{"compound": "CsInBr3 (cesium indium bromide)", "space_group": "Fm-3m", "system": "(110) face, 8.0 Å thick layer", "method": "r2SCAN meta-GGA", "calculated smallest direct gap [eV]": 2.463}
{"compound": "Al4CO4", "space_group": "Cmc2_1", "system": "(110) face, 9.6 Å thick layer", "method": "HSE06@PBE", "calculated smallest direct gap [eV]": 0.995}